First-principles data

crystal  space group  case  functional  remark  ΔE_sub [eV]
In2Ga3As5  Cm  Cd substituting for In (site 2 of 2), 1 in 6  MACE-MPA-0 (machine-learned potential)  -  0.30
cubic ordered LiBr0.75Cl0.25  Pm-3m, #221  substitutional O on the Br site (O_Br), 1-in-12 replacement  MACE-MPA-0 (machine-learned potential)  -  1.02
trigonal ordered Cd0.5Hg0.5Te  P3m1, #156  substitutional In on the Hg site (In_Hg), 1-in-9 replacement  PBE+D3  doubtful: it includes the strain energy of another functional's geometry  -0.20
marcasite-type RuTe2  Pnnm, #58  substitutional Fe on the Ru site (Fe_Ru), 1-in-8 replacement  WC  doubtful: it includes the strain energy of another functional's geometry  0.61
fluorite-type CoSi2  Fm-3m, #225  substitutional Cu on the Co site (Cu_Co), 1-in-8 replacement  AM05  doubtful: it includes the strain energy of another functional's geometry  1.50
monoclinic ordered Ge1.5Si1.5N4  Cc, #9  substitutional Sb on the Ge site (Sb_Ge) (site 2 of 3), 1-in-6 replacement  PBE  -  3.68
trigonal ZrSnSSe3  P3m1, #156  substitutional Cl on the S site (Cl_S), 1-in-4 replacement  LDA  -  -0.41
cubic PtAs2  Pa-3, #205  substitutional Pd on the Pt site (Pd_Pt), 1-in-8 replacement  PBEsol  -  0.54
delta-TiH2  Fm-3m  N substituting for H, 1 in 16  r2SCAN  -  -1.18
4H-SiC  -  substitutional B on the Si site (B_Si) (site 2 of 2), 1-in-16 replacement  revTPSS  doubtful: it includes the strain energy of another functional's geometry  2.54
rhombohedral ordered Mg0.8Zn0.2O  R-3m, #166  substitutional F on the O site (F_O) (site 3 of 3), 1-in-20 replacement  PBE  -  1.11
rhombohedral ordered Zr0.5Ti0.5N  R-3m, #166  substitutional W on the Ti site (W_Ti), 1-in-7 replacement  PBEsol  doubtful: it includes the strain energy of another functional's geometry  3.32
cubic perovskite CaSnO3  Pm-3m  Sc substituting for Ca, 1 in 8  rev-vdW-DF2  doubtful: it includes the strain energy of another functional's geometry  2.54
trigonal ZrSnTe4  P-3m1, #164  substitutional Sb on the Sn site (Sb_Sn), 1-in-4 replacement  PBEsol  doubtful: it includes the strain energy of another functional's geometry  0.32
trigonal Al4TeSe2S  P3m1, #156  substitutional Cl on the Se site (Cl_Se) (site 1 of 2), 1-in-8 replacement  PBE+D3(BJ)  -  0.54
trigonal TiSn3Se8  P-3m1, #164  substitutional In on the Sn site (In_Sn) (site 2 of 2), 1-in-9 replacement  MACE-MPA-0+D3(BJ) (machine-learned potential)  -  0.22